First-principles data

Cs<sub>2</sub>LiSb [#63], (010) face, 17.5 Å film / HISS / electron affinity (EA): 1.7 eV